Computed values

- CuHf2Sb3 in P-4m2: OFR2 DOS within ~0.2 eV of EF 0.527 states/eV per atom
- ScAuF4 in P4/mmm: r²SCAN (remark: without LO-TO splitting) highest Γ-point phonon frequency 463 cm-1
- AgLaRu2Ge2 in P4mm: HSE06 volume per atom 19 Å³/atom
- Y2RuAl in P4/mmm: r²SCAN ρ(300 K) 18 μΩ cm